Simulation summary

At the B3LYP-D4/C-PCM level, the reaction in water of the HF₂⁻ anion with the silicon nitride model compound Si(NH₂)₂F-NHSiH₃ to break the Si–N bond (1 further explicit water, etchant at 1 mol/L, associative path) (remark: this method missed its lab check; probably overstates the barrier, as another protonated group would leave first; with so few waters the separated reactants lie too high, so the etchant seems too reactive; ωB97M-V's Si-N barriers are far below those from measured etch rates) shows an increase in Gibbs energy at 25 °C across the pair of points setting the barrier in ωB97M-V of 45.1 kJ/mol.
At the B3LYP-D4/C-PCM level, Si–Si bond oxidation by H₂O₂ in water (Si(SiH₃)(SnH₃)(OH)-SiH₃ cluster model of SiGeSn) (3 further explicit waters, etchant at 1 mol/L, one-step oxidation) (remark: this method missed its lab check; a lower path may exist) shows an increase in Gibbs energy at 25 °C across the pair of points setting the barrier in ωB97M-V of 118.4 kJ/mol.